DFT results

Ca2 O8 Rh3(100) in #12, terminated by Ca over 4 O, from the bulk band edges
functional: DFT (r2SCAN)
electron affinity: 3.92 eV